a-As49Ge19S32 by r2SCAN with HSE06's shift (remark: a learned potential made the glass; this method failed a lab check: Tauc gap, between like materials) -> computed Tauc gap 1.15 eV
a-As33S46Sb21 by a learned potential -> ρ_mass 3.831 g/cm^3, atom density 35.47 atoms/nm³, average coordination number 2.567
a-Ta0.56Al0.34Hf0.1O2.11 by r2SCAN with HSE06's shift (remark: a learned potential made the glass) -> computed Tauc gap 4.80 eV, refractive index at 633 nm 1.978
a-Zr0.36Ta0.3Ge0.22Te0.12O2.15 by r²SCAN (remark: a learned potential made the glass) -> total dielectric constant (electronic + ionic) 17.3